Computed values

1/2[1-10](111) slip in BN [F-43m] (shuffle plane, 2% in-plane biaxial compression) was studied in DFT (r2SCAN) (remark: not checked against measurements), where its unstable stacking fault energy (also relaxed sideways) equals 7009 mJ/m² and its fraction of the slip at the energy's maximum (also relaxed sideways) equals 0.5.
1/3[2-1-10](01-10) slip in NbSi2 [P6222] (glide plane in the 0.66 Å interlayer gap) was studied in LDA on r2SCAN geometries (remark: not checked against measurements), where its unstable stacking fault energy (relaxed only along the normal) equals 2932 mJ/m².
Within HSE06 on r2SCAN geometries, 1/3[01-1-1](01-12) slip in Al2O3 [R-3c] (glide plane in the 1.35 Å interlayer gap) (remark: not checked against measurements) is found to have a unstable stacking fault energy (relaxed only along the normal) of 4385 mJ/m².
Within DFT (r2SCAN), 1/2[1-11](110) slip in Nb [Im-3m] (ε_⊥ = −3% (tension positive), energies as enthalpies at the resulting constant normal stress) (remark: not checked against measurements) is found to have a unstable stacking fault energy (relaxed only along the normal) of 772 mJ/m², a fraction of the slip at the energy's maximum (relaxed only along the normal) of 0.5 and a greatest restoring stress (relaxed only along the normal) of 9.11 GPa.
Within LDA on r2SCAN geometries, 1/6[11-2](111) slip in GaSb [F-43m] (glide-set plane neighbouring an intrinsic fault, as for twin growth) (remark: not checked against measurements) is found to have a unstable stacking fault energy (relaxed only along the normal, relative to the perfect crystal) of 1130 mJ/m² and a fault energy after the whole slip (relaxed only along the normal, relative to the perfect crystal) of 45.9 mJ/m².
Within LDA on r2SCAN geometries, 1/3[2-1-10](01-11) slip in AuSn [P63/mmc] (glide plane in the 1.30 Å interlayer gap) (remark: not checked against measurements) is found to have a unstable stacking fault energy (relaxed only along the normal) of 835 mJ/m².
1/2[1-10](111) slip in AlAs [F-43m] (shuffle-set slip, 2×10²⁰ valence-band holes per cubic centimeter) was studied in HSE06 on r2SCAN geometries (remark: not checked against measurements), where its unstable stacking fault energy (relaxed only along the normal) equals 1222 mJ/m².
Within LDA on r2SCAN geometries, slip by 1/6[11-2] on (111) in Rh [Fm-3m] (under 2% compressive biaxial strain in the plane) (remark: not checked against measurements) is found to have a unstable stacking fault energy (relaxed only along the normal) of 546 mJ/m² and a fault energy after the whole slip (relaxed only along the normal) of 251 mJ/m².